Computed values

Crystal, Space group, System, Method, Remark, Substitution energy E_sub [eV]
UCdO4, R-3m, "Ga substituting for Cd, 1 in 4", mBEEF, doubtful: it includes the strain energy of another functional's geometry, -0.4